Formula; Symmetry; Case; Method; me* [m0]
Sn2LaKO6; P4/mmm; +2% [001] uniaxial strain, lateral dimensions fixed; PBE+D3(BJ); 0.20
ZnPbO2; P4/nmm; (001) biaxial strain, ε = +1%; PBE+D3(BJ); 0.22
ordered Hg0.25Zn0.75S; P3m1; (0001) biaxial strain, ε = -1.5%; DFT-r2SCAN; 0.15
In2Sc5N7; C2/m; under biaxial strain of -2.25% in the (001) plane, other dimensions fixed; DFT-PBEsol; 0.36
Sr3PCl3; Pm-3m; -; DFT-PBEsol; 0.41
Al3PAs2; P3m1; -; revPBE; 0.35
Al4P3N; P-43m; -; DFT-r2SCAN; 0.27
Zn3SeTe2; I-4m2; uniaxially strained by +1.2% along [001]; DFT-PBEsol; 0.08
ordered Cd0.5Zn0.5S0.75Se0.25; R3m; -; r2SCAN+D3(BJ); 0.15
Ti2HfSiO8; Pm; uniaxially strained by +1.5% along [010]; DFT-r2SCAN; 1.29
SnSi5C6; Cm; uniaxially strained by +1.5% along [001]; TPSS; 0.38
ordered Ga0.875Al0.125P; P3m1; (0001) biaxial strain, ε = -3%; DFT-PBEsol; 0.31